First-principles data

According to r²SCAN+rVV10, GdZnPO [R-3m] has a ΔEf of -2.07 eV per atom.
According to DFT-PBE, Zn2TaN3 [Cmc21] has a ΔEf of -0.49 eV per atom.
At the DFT-r2SCAN level, Be3Sb2 [Ia-3] shows a ΔEf of 0.26 eV per atom.
At the DFT-PBE level, CaAu2 [Imma] shows a ΔEf of -0.72 eV per atom.